Computed values

Crystal  Space group  Method  Energy of formation [eV per atom]
InGe$_{2}$NbO$_{6}$  P4/mmm, #123  DFT (PBEsol)  -1.44